First-principles data

clean Cu(111) surface, HfCl4 adsorbed on a full inhibitor layer of 1,2-ethanedithiol (bound by ethanedithiol → C2H5S2* + ½ H2; 6.1 per nm²), 1.48 nm² slab cell, gas phase at 10 Pa | transition-state theory on r2SCAN+rVV10 (remark: not checked against measurements; with estimated vibrations) | log10 of the equilibrium site occupancy (fraction of sites) by the intact molecule at 250 °C, neglecting reactions -6.4
bare W(110), HfCl4 adsorbed on a full inhibitor layer of octylphosphonic acid (bound by OctPO3H2 → PC8H18O3* + ½ H2; 5.4 per nm²), 1.48 nm² cell, gas at 10 Pa | transition-state theory on optB88-vdW//r2SCAN+rVV10 (remark: not checked against measurements; with estimated vibrations) | log10 of the equilibrium site occupancy (fraction of sites) by the intact molecule at 250 °C, neglecting reactions -7.2
SiOCH, modeled as methylated amorphous SiO2 with 2.8 Si-CH3 and 1.4 OH per nm², bis(N,N'-diisopropylacetamidinato)cobalt adsorbed, 1.45 nm² slab cell, gas phase at 10 Pa | transition-state theory on rev-vdW-DF2//r2SCAN+rVV10 (remark: not checked against measurements; one patch of a glass that a learned potential made; the slab may have a lower form) | log10 of the equilibrium site occupancy (fraction of sites) by the intact molecule at 250 °C, neglecting reactions -7.0
TiN(100) (clean surface), tricarbonyl(trimethylenemethane)ruthenium adsorbed on a full inhibitor layer of 1-octanethiol (bound by OctSH → C8H17S* + ½ H2; 5.6 per nm²), less one molecule per cell,, 1.78 nm² slab cell, gas phase at 10 Pa | transition-state theory on r2SCAN+rVV10 (remark: not checked against measurements; its electronic state is in doubt; the reference layer relaxed to a lower form; with estimated vibrations) | log10 of the equilibrium site occupancy (fraction of sites) by the intact molecule at 250 °C, neglecting reactions -10.0
non-crystalline HfO2 with 6.7 surface OH groups per square nanometer, GeCl4 adsorbed, 1.19 nm² slab cell, gas phase at 10 Pa | transition-state theory on ωB97M-V//r2SCAN+rVV10 (remark: not checked against measurements; one patch of a glass that a learned potential made) | log10 of the equilibrium site occupancy (fraction of sites) by the intact molecule at 250 °C, neglecting reactions -2.2
clean Ru(0001) surface, triethylaluminium adsorbed on a full inhibitor layer of butanethiol (bound by BuSH → C4H9S* + ½ H2; 5.7 per nm²), less one molecule per cell,, 1.57 nm² slab cell, gas phase at 10 Pa | transition-state theory on optB88-vdW//r2SCAN+rVV10 (remark: not checked against measurements; with estimated vibrations) | log10 of the equilibrium site occupancy (fraction of sites) by the intact molecule at 250 °C, neglecting reactions -7.8
clean amorphous Al2O3, tricarbonyl(trimethylenemethane)ruthenium adsorbed on a full inhibitor layer of aniline (bound by aniline → C6H6N* + H*; 2.7 per nm²), less one molecule per cell,, 1.11 nm² slab cell, gas phase at 10 Pa | transition-state theory on rev-vdW-DF2//r2SCAN+rVV10 (remark: not checked against measurements; one patch of a glass that a learned potential made; with estimated vibrations) | log10 of the equilibrium site occupancy (fraction of sites) by the intact molecule at 250 °C, neglecting reactions -6.3
clean Mo(110) surface, MoCl5 adsorbed on a full inhibitor layer of FC6H4NH2 (bound by FC6H4NH2 → C6H5NF* + ½ H2; 2.6 per nm²), 1.54 nm² slab cell, gas phase at 10 Pa | transition-state theory on r2SCAN+rVV10 (remark: not checked against measurements; the adsorbed precursor is ionized, so this holds only at about one per cell; with estimated vibrations) | log10 of the equilibrium site occupancy (fraction of sites) by the intact molecule at 400 °C, neglecting reactions 0.0
Cu2O(100) with 5.6 bridging OH per nm² (a model of copper's native oxide), carrying the product of O-H* + MoO2Br2 → O-MoO2Br* + HBr, H2 adsorbed, 1.43 nm² cell, gas at 10 Pa | transition-state theory on HSE06-D3(BJ)//r2SCAN+rVV10 (remark: not checked against measurements) | log10 of the equilibrium site occupancy (fraction of sites) by the intact molecule at 250 °C, neglecting reactions -7.4
amorphous Ta2O5 with 4.7 OH per nm², carrying the product of Ru(chd)(CO)3 → Ru(chd)(CO)2* + CO, H2 adsorbed, 1.27 nm² cell, gas at 10 Pa | transition-state theory on r2SCAN+rVV10 (remark: not checked against measurements; one patch of a glass that a learned potential made; the precursor's own reaction is doubtful; the slab has a lower form) | log10 of the equilibrium site occupancy (fraction of sites) by the intact molecule at 250 °C, neglecting reactions -7.4
hydroxylated h-La2O3(0001) with 10.0 OH nm⁻², bis(ethylcyclopentadienyl)ruthenium adsorbed on a full inhibitor layer of butanethiol (bound by BuSH + OH* → C4H9S* + H2O; 5.8 per nm²), less one molecule per cell,, 1.20 nm² slab cell, gas phase at 10 Pa | transition-state theory on optB88-vdW//r2SCAN+rVV10 (remark: not checked against measurements; the slab has a lower form; the surface has many forms, and lower ones may exist; with estimated vibrations) | log10 of the equilibrium site occupancy (fraction of sites) by the intact molecule at 250 °C, neglecting reactions -4.8